Calculated properties

At the ωB97M-V//PBE0-D3(BJ) level, the gas-phase reaction Zr(MeCp)2Me(OMe) + NH3 → Zr(MeCp)2(NH2)(OMe) + CH4 (remark: not checked against measurements) shows a ΔH$_{rxn}$ at 298 K of -88.1 kJ mol⁻¹, a Gibbs free energy of reaction at 298 K and 1 bar of -85 kJ mol⁻¹, a Gibbs free energy of reaction at 500 K and 1 bar of -83 kJ mol⁻¹ and a Gibbs free energy of reaction at 700 K and 1 bar of -81 kJ mol⁻¹.

At the HSE06-D3(BJ)//r²SCAN+rVV10 level, the etch step PF3(g) → F (on 1 Ga) + PF2 (on 1 Ga and 1 N) (PF3 breaking its P-F bond) on clean GaN(10$\bar{1}$0) (simulation box with 0.99 nm² in-plane area) shows a calculated thin-slab energy gap before the reaction step, taking surface states into account of 2.82 eV, a HOMO level of the slab before the etch step (E$_{vac}$ = 0) of -6.32 eV, an E$_{LUMO}$ − E$_{vac}$ of the slab before reaction of -3.50 eV and a calculated E$_g$ of the thin slab with adsorbed products, surface states included of 2.96 eV.

At the r2SCAN meta-GGA level, a Zn atom (neighbours O at 1.91, 1.94 and 2.00 Å; H at 1.71 Å; nearest metal Ga at 2.86 Å; 1.71 Å from the defect) at an O vacancy holding two H (charge +2; as one H on metal and a hydroxyl; the missing O was bonded to 1 Ga and 3 Zn; nearest metals Zn at 1.8 Å, Zn at 1.9 Å, Zn at 2.1 Å, Ga at 2.4 Å and In at 3.4 Å) in amorphous phase of In-Ga-Zn-O with 1:2:1 cation stoichiometry (remark: not checked against measurements; a learned potential made the glass; without the cell's charged background, about 0.2 eV higher per unit of positive charge; with the core hole its sign may differ) shows an initial-state Zn 1s core-level shift (CLS) from the mean Zn binding energy in the defect-free film of 0.72 eV and a Zn 1s BE shift (initial state only, same atom, defective minus pristine) of 0.96 eV.

At the ωB97X-D3(BJ) level, gaseous RhHCl2 (name: dichlorohydridorhodium) (remark: a ground state's spin is unsure) shows a harmonic frequency 1 of 6 (lowest to highest) of 70 cm^-1, a harmonic frequency 2 of 6 (lowest to highest) of 108 cm^-1, a harmonic frequency 3 of 6 (lowest to highest) of 355 cm^-1, a harmonic frequency 4 of 6 (lowest to highest) of 438 cm^-1, a harmonic frequency 5 of 6 (lowest to highest) of 595 cm^-1 and a harmonic frequency 6 of 6 (lowest to highest) of 2284 cm^-1.